First-principles data

Compound & System & Theory & Remark & Result \\
\hline
tantalum diffusion along the (112̄1)[11̄00] symmetric tilt grain boundary in hexagonal close-packed ruthenium & - & PBEsol & the same calculation in r2SCAN missed its lab check & E_m of the Ta–vacancy complex on Ru sites, ∥ [11̄00] 1.65 eV; E_m of the Ta–vacancy complex on Ru sites, ∥ [112̄6̄] 1.65 eV \\
bare rhodium (111) substrate & band of the in-plane vibration of H bonded to three Rh (the lower in wavenumber of 2 such; one mode per cell) at the reacting site after the step H2O → OH* + H* (H2O dissociates at a bond to H), supercell cross-section 1.0 nm² & r2SCAN+rVV10 & such values missed their lab check in r2SCAN+rVV10; the product may have lower forms & vibrational frequency in the harmonic approximation 744 cm-1; vibrational wavenumber in the harmonic approximation with hydrogen exchanged for deuterium 526 cm-1 \\
additional Cl atom in a-Ir₄₅Ta₅₅ & energetically preferred site, mean of the cells & r²SCAN & a most stable site has a host atom moved to another place, and a lower one may have been missed; a learned potential made the glass & distance from Cl to the nearest host atom 2.43 Å; coordination of Cl 5.3 \\
hafnon (hafnium silicate) & La–Si complex (LaHf–SiHf), defect charge -2, electron spin 1/2, point symmetry ~C1 & HSE06 & - & net unpaired spin on all hafnium atoms combined 0.01 electrons; net unpaired spin on all lanthanum atoms combined 0.00 electrons; net unpaired spin on all oxygen atoms combined 0.35 electrons; net unpaired spin on all silicon atoms combined 0.64 electrons \\
reaction MoH2(EtCp)2* → MoH2(cyclo[C(CH2CH2)CHCHCHCH])(EtCp)* + H* on Mo(110) precovered with 9.1 NH per nm² & cell cross-section 1.75 nm^2 & rev-vdW-DF2 & this method missed its lab check on clean surfaces' barriers; the layer rearranges into a higher form than its reference, and a lower one may exist; an adsorbate's ring lies on the surface, and has nearly left its metal; the layer has a lower arrangement that the search missed; the program warned about an electronic state & intrinsic activation energy of the surface step, from the adsorbed reactant 1.15 eV \\
amorphous gallium-zinc oxide (1:5 Ga:Zn) & Zn atom (bonded to 4 O; 3.43 Å from the defect) at an O vacancy holding one H (charge +1; as H on metal; the missing O was bonded to 4 Zn; nearest metals Zn at 1.8 Å, Zn at 1.9 Å, Zn at 2.6 Å, Zn at 2.7 Å and Zn at 3.1 Å) & r²SCAN & not checked against measurements; a learned potential made the glass; without the cell's charged background, about 0.2 eV higher per unit of positive charge; with the core hole its sign may differ & initial-state zinc 1s core-electron binding energy minus its mean value in the film without defects -0.18 eV; initial-state zinc 1s core-electron binding energy minus that of the same atom without the defect -0.21 eV \\
amorphous indium-gallium oxide (1:5 In:Ga) & Ga atom (bonded to 5 O; 3.79 Å from the defect) at an O vacancy holding one H (charge -1; as H on metal; the missing O was bonded to 3 Ga; nearest metals Ga at 1.9 Å, Ga at 2.1 Å, Ga at 2.2 Å, Ga at 3.2 Å and Ga at 3.3 Å) & r²SCAN & not checked against measurements; a learned potential made the glass; metals trap two of the electrons, and in HSE06 such forms are almost never as stable as charge +1; without the cell's charged background, about 0.2 eV higher per unit of positive charge; with the core hole its sign may differ & initial-state gallium 1s core-electron binding energy minus its mean value in the film without defects -0.35 eV; initial-state gallium 1s core-electron binding energy minus that of the same atom without the defect -0.28 eV \\
an N vacancy with added Cl near the interface of Si2N2O on Si(001) & 0.2 Å into the Si from interface 1 & TASK & one site in one model; the same calculation in HSE06 missed its lab check & +2/+1 trap level above the silicon valence band edge 0.03 eV; +1/0 trap level above the silicon valence band edge 0.45 eV \\